Calculated properties

When tritin tetroxide (P2$_1$/c) is calculated with r²SCAN+rVV10 with independent particles and HSE06's gap, at long wavelengths, the long-wavelength birefringence in the independent-particle approximation is 0.115 and the static refractive index in the independent-particle approximation is 2.34.
When Rb4P21I (Cmcm) is calculated with r²SCAN+rVV10, the magnetic moment per atom is 0.00 Bohr magnetons per atom.
When copper uranium oxide (Cu$_4$UO$_5$) (I4/m) is calculated with r²SCAN+U (remark: the magnetic order is undecided), the site magnetic moment (max.) is 0.93 μ_B, the magnetization is 0.00 T, the unsigned degree of spin polarisation at E$_F$ is 0.0 % and the lowest energy among non-FM spin configurations, referenced to FM is -2 meV per magnetic atom.
When Ca3AsBr3 (Pm-3m) is calculated with a fit to the RPA's screening (on r²SCAN's bands), the range-separation parameter of the model dielectric function is 1.18 Å⁻¹.